DFT results

When a Ge atom occupying a Ga lattice site next to a missing Ga atom in wurtzite gallium nitride (P6_3mc) (charge +1, spin 3/2, about C1 symmetry, nucleus: Ga with 4 N at 1.92 to 1.97 Å, 5.18 Å from the atom with the most spin) is calculated with PBEsol on HSE06 geometries (remark: the ground state is unsure), the ⁶⁹Ga quadrupole coupling constant is -10.8 MHz and the N↑ − N↓ in the atom's Voronoi cell is -0.002 electrons.
We ran PBEsol on HSE06 geometries on C on O's site next to F on O's site in β-Ga2O3 (C2/m) (charge 0, spin 1/2, on the O site with 3 Ga at a mean 1.91 Å and the O site with 3 Ga at a mean 1.87 Å, about C1 symmetry, nucleus: Ga with 3 O at 1.87 to 1.91 Å and 1 C at 1.89 Å, 1.89 Å from the atom with the most spin) (remark: this charge is never the stable one) and found that its ⁶⁹Ga quadrupole coupling constant is -39.2 MHz and its N↑ − N↓ in the atom's Voronoi cell is 0.015 electrons.